tetragonal Sr$_{4}$SbAsBr$_{2}$ (I$\bar{4}$m2, tetragonal) was studied in HSE06, where its calculated VBM–CBM gap equals 1.82 eV.
the (010) monoclinic MgSe$_{2}$ surface (C2/m, monoclinic) (slab thickness = 8.9 Å) was studied in HISS+SOC, where its calculated VBM–CBM gap equals 1.16 eV.
Within HSE06, the (010) monoclinic SrBiF$_{5}$ surface (C2/c, monoclinic) (slab thickness = 8.0 Å) is found to have a calculated VBM–CBM gap of 5.93 eV.
Within PBEsol, orthorhombic Sr$_{2}$CuSO$_{2}$ (Immm, orthorhombic) is found to have a calculated VBM–CBM gap of 0.00 eV.
the (10$\bar{1}$0) trigonal TiNi$_{3}$Zn$_{2}$ surface (P$\bar{3}$m1, trigonal) (slab thickness = 7.1 Å) was studied in HSE06, where its calculated VBM–CBM gap equals 0.00 eV.
the (11$\bar{2}$0) hexagonal SrHOBr surface (P6$_{3}$mc, hexagonal) (slab thickness = 4.1 Å) was studied in HSE06, where its calculated VBM–CBM gap equals 5.50 eV.
Within HSE06, the (001) orthorhombic LiCaSb surface (Pnma, orthorhombic) (slab thickness = 12.3 Å) is found to have a calculated VBM–CBM gap of 1.29 eV.
Within HSE12s, the (110) orthorhombic Zn$_{3}$S$_{2}$Se surface (Cmc2$_{1}$, orthorhombic) (slab thickness = 11.3 Å) is found to have a calculated VBM–CBM gap of 3.52 eV.
the (100) orthorhombic GdPd$_{2}$Si surface (Pnma, orthorhombic) (slab thickness = 11.0 Å) was studied in HSE06, where its calculated VBM–CBM gap equals 0.00 eV.
the (100) orthorhombic BaNiGe surface (Pnma, orthorhombic) (slab thickness = 5.9 Å) was studied in optB88-vdW, where its calculated VBM–CBM gap equals 0.00 eV.
Within HSE06, a (11-20) film of Rh$_{2}$CoAl (thickness ≈ 8 Å, Ni substituted for the outermost Al) is found to have a calculated VBM–CBM gap of 0.00 eV.
Within HSE06, the (110) orthorhombic SrMgGe$_{3}$ surface (Cmcm, orthorhombic) (slab thickness = 8.5 Å) is found to have a calculated VBM–CBM gap of 0.00 eV.
Within HSEsol, a (110) film of LaY$_{3}$In$_{2}$ (~9 Å slab cut parallel to {10-10} of the hexagonal parent structure, with Al occupying the outermost In sites) is found to have a calculated VBM–CBM gap of 0.00 eV.
Within HSE03, tetragonal RbScF$_{2}$Cl$_{2}$ (P4/mmm, tetragonal) is found to have a calculated VBM–CBM gap of 5.84 eV.
the (100) tetragonal Ga$_{4}$NAs$_{2}$Sb surface (I$\bar{4}$2m, tetragonal) (slab thickness = 11.0 Å) was studied in r2SCAN, where its calculated VBM–CBM gap equals 0.00 eV.
Within LDA, a (100) film of RhAs (about 11 Å thick) is found to have a calculated VBM–CBM gap of 0.00 eV.